Calculated properties

## InAlS2 (Ima2), (010) surface, 9.0 Å film
mBEEF results
electron affinity χ: 3.15 eV

## Ag1 Al1 Au1 Hg1 Sc4 (C2/m, no. 12)
OFR2 results
near-Fermi-level density of states (DOS, window half-width ≈ 0.4 eV): 0.766 states/eV per atom